Computed values

interstitial hydrogen in an m-HfO$_{2}$(010) stack contacted on both sides by W(110) electrodes, 9.4×10¹³ defects/cm² in monoclinic HfO$_{2}$, 10.2 Å from the electrode's outermost atomic layer at interface 2 by LAK (remark: one site in one model; only one void was searched; not checked against measurements) -> formation energy at the metal gate Fermi level, chemical potential from H$_{2}$ molecules 1.54 eV